Q: What does r2SCAN meta-GGA give for Ir2HfSi in Cmcm (remark: metallic, and in good metals electrons carry most of the heat)?
A: The electronic thermal conductivity κe at 300 K estimated using the Wiedemann-Franz law is 13 W/(m K), the ratio of bulk modulus to shear modulus is 2.54, the longitudinal speed of sound is 4.92 km s⁻¹, the sound velocity vT (shear mode) is 2.50 km s⁻¹, the mean acoustic wave velocity is 2.80 km s⁻¹, the θD is 336 K and the κph,min is 0.90 W/(m K).

Task: estimate the r2SCAN meta-GGA result for HfRuIrIn in F-43m, No. 216 (remark: metallic, and in good metals electrons carry most of the heat).
Answer: electronic thermal conductivity κe at 300 K estimated using the Wiedemann-Franz law 52 W/(m K), ratio of bulk modulus to shear modulus 1.92, longitudinal speed of sound 4.98 km s⁻¹, sound velocity vT (shear mode) 2.76 km s⁻¹, mean acoustic wave velocity 3.08 km s⁻¹, θD 359 K and κph,min 0.90 W/(m K)